compound  space group  method  atomic volume [Å³ per atom]
CoIrGe2  P21  PBEsol  13.4
CdSnBi2  I-42d  r2SCAN  38.3